{"formula": "H₂S on hydroxylated wz-ZnO(0001) with 5.6 nm⁻² bridging OH", "case": "undissociated, 0.92 molecules/nm²", "xc": "r²SCAN+rVV10", "remark": "the slab has an unscreened polarization field; at best metastable, as a reacted form is lower in r2SCAN+rVV10; a bond of the surface opens", "length of the shortest adsorbate-to-surface S-Zn bond [Å]": 2.49, "largest Δd(S-H) on adsorption [Å]": 0.012}